Calculated properties

Ca2FeN2 in Pnma, #62 by r2SCAN → distance to the next valence band of its spin 0.00 eV
CrFeRbS3 in P21/m, #11 by HSE06 → computed least direct gap 0.99 eV
Ca5Mn3Cl16 in Cm by r²SCAN+U+rVV10 → mean Bader charge (Ca) 1.59 e, mean Bader charge (Mn) 1.46 e, mean Bader charge (Cl) -0.77 e
BiF5Sr in C2/c, #15 by r²SCAN shifted to the HSE06 gap → refractive index at long wavelengths 1.69, electronic permittivity 2.86, refractive index at 589 nm 1.71, birefringence at long wavelengths 0.025, birefringence at 589 nm 0.025, Abbe number 47